Calculations on Cd_Ag (next to 6 Ag and 6 Co) in CuAg₂Co₅ in P3m1 (doped with 25% cadmium) with PBEsol yield a lattice parameter a of 2.597 angstrom, a cell parameter along the c axis of 16.91 angstrom, an average distance from the dopant site to its 12 nearest neighbors of 2.693 angstrom and a volume change per atom of 0.871 %.
With r²SCAN, we obtain for Sr_La in TaLaBa₂O₆ in R3̄ (on 1 of 4 sublattice sites) a cell spin magnetic moment of 1 μB and a maximum local spin moment of 0.063 μB.
With SCAN+rVV10, we obtain for the (100) surface of IrPt2B2 in C2/m (12.1 Å film) an E_vac − E_F of 5.44 eV.
With r²SCAN, we obtain for Mo_Mg in Al₂MgO₄ spinel (on 1 of 8 sublattice sites) (remark: doubtful) an average distance from the dopant site to its 4 nearest neighbors of 2.086 angstrom and a volume change per atom of 1.654 %.
With MS-PBEl, we obtain for Sn substituting for Al in V2Ir3Al in P4/mmm (1 in 4) (remark: doubtful: it includes the strain energy of another functional's geometry) a ΔE_sub of 2.36 eV.
With PBEsol0, we obtain for Ag_In in InN in F4̄3m (on 1 of 16 sublattice sites) (remark: doubtful: a hybrid seldom loses a moment, so this one has probably kept a false state from its start) a computed E_gap (HOMO-LUMO) of 0.000 eV, a cell spin magnetic moment of 0.000 μB and a maximum local spin moment of 0.000 μB.
With HSE06, we obtain for a (010) slab of AuPd₅ in Cmmm (11.7 Å thick) a computed bandgap energy of 0.00 eV.
With HISS, we obtain for a (101̄1) slab of Co₆ScGe₆ in P6/mmm (7.5 Å thick) (remark: doubtful: it includes the strain energy of another functional's geometry) an E_surf of 2.04 J m⁻².
Calculations on In_Al⁰ (site 2 of 4) in Al₄InP₄As in R3m (40-atom host supercell) with HISS yield a computed largest gap near E_F of 2.195 eV and a computed E_gap (HOMO-LUMO) of 2.195 eV.
With PBEsol, we obtain for the (100) surface of TiRh2Si in I4/mmm (5.9 Å film) an E_surf of 2.42 J m⁻².
Calculations on Ti4Fe in I4/m with PBEsol yield a K_0 of 139 GPa.
Calculations on the (100) surface of InGa2Al2P5 in I-4m2 (3.9 Å film) with LDA yield an ionization potential (IP) of 5.65 eV.
Calculations on a (101̄0) slab of Sn₂Al₃ZnCa₃ in P6̄2m (6.3 Å thick) with PBEsol yield an electronic DOS in a window of about ±0.2 eV centered on the Fermi energy of 0.653 states/eV per atom.
With PBEsol, we obtain for HfMgN₂ in Fdd2 (remark: doubtful: it relaxed to a cell whose proportions differ from the given one's by over 8%) a cell volume per atom of 13.9 Å^3/atom.
With r²SCAN, we obtain for HgCd₅S₃Se₃ in Cm a formation energy of -0.68 eV atom⁻¹.
With r2SCAN+rVV10+SOC, we obtain for P_Ge (site 1 of 5) in Sn₅Ge₅Si₂ in P3m1 (on 1 of 15 sublattice sites) (remark: doubtful) a ΔE_sub of 0.30 eV.